First-principles data

At the DFT-LDA level, InSbTe3 (C2/m) shows a calculated bandgap energy of 0.00 eV.

According to GLLB-SC, ordered Ge0.5Si0.5O2 (No. 44) (P = 5 GPa) has a calculated bandgap energy of 7.65 eV.